Calculated properties

Formula, Symmetry, Method, Result
Ti6CuBi2, P-62m, r2SCAN meta-GGA, quadrupole coupling size (Bi) 149 MHz; highest NQR line (Bi) 24.8 MHz
AuOP2Pr2, C2/m, r2SCAN meta-GGA, plasma frequency 1.11 eV; rms Fermi velocity 3.76 ×10⁵ m/s; resistivity times mean free path 162 ×10⁻¹⁶ Ω m²; lowest plasma frequency 0.67 eV; highest plasma frequency 1.32 eV; resistivity times mean free path along best axis 120 ×10⁻¹⁶ Ω m²
NaO6Pb2Rh, R3, r2SCAN meta-GGA, "electrons per atom (filled shells, Pb 6s) 1.2; band centre from the Fermi level (filled shells, Pb 6s) -7.24 eV; electrons per atom (filled shells, Pb 6p) 0.9; band centre from the Fermi level (filled shells, Pb 6p) -4.30 eV; electrons per atom (filled shells, Rh 4d) 7.0; band centre from the Fermi level (filled shells, Rh 4d) -2.65 eV"
Cs2Sc2Te6U, C2/m, r2SCAN+rVV10, distance to the next valence band of its spin 0.20 eV
KNa3O5W, C2/m, r2SCAN meta-GGA, electron density of states mass 10 m_e; effective density of conduction states at 300 K 8e+20 per cm³; distance to the next conduction band 0.00 eV; hole mass 8.3 m_e; hole density of states mass 11 m_e; effective density of valence states at 300 K 9.4e+20 per cm³
LiPaTe4Tl2, P2/m, r2SCAN+rVV10, hole mass (at 2° from the normal to the ab plane) 0.38 m_e; hole mass (along b) 1.4 m_e; hole mass (at 2° from a) 1.5 m_e
LaAu4Ge2, P42/mnm, r2SCAN meta-GGA, volume 20.0 Å³/atom
LaAu4Ge, Cmcm, r2SCAN meta-GGA, "electrons per atom (filled shells, Ge 4s) 1.6; band centre from the Fermi level (filled shells, Ge 4s) -8.76 eV; electrons per atom (filled shells, Ge 4p) 3.1; band centre from the Fermi level (filled shells, Ge 4p) -3.64 eV"
Cr2Te4Zn, Fd-3m, r2SCAN + SOC, "orbital moments (spins along a, Cr) 0.018 μB; orbital moments (spins along a, Te) 0.008 μB"
Ti6WSn, Amm2, r2SCAN meta-GGA, nearest neighbours (Ti–Ti) 2.71 Å; nearest neighbours (Ti–W) 2.72 Å; nearest neighbours (Ti–Sn) 2.86 Å
Li4Au5, I4/mmm, r2SCAN meta-GGA, field gradient Vzz (Li) 0.08 ×10²¹ V/m²; field gradient's asymmetry (Li) 0.70; quadrupole coupling size (Li) 0.074 MHz; highest NQR line (Li) 0.040 MHz
C7H7AsO4, P2_1/c, r2SCAN+rVV10, field gradient Vzz (As) -41.0 ×10²¹ V/m²; field gradient's asymmetry (As) 0.72; quadrupole coupling size (As) 308 MHz; highest NQR line (As) 167 MHz